We ran DFT (r2SCAN) on AuNiSn₈ (010) (space group C222, no. 21) (5.8-Å-thick slab) and found that its surface energy is 0.3 J/m².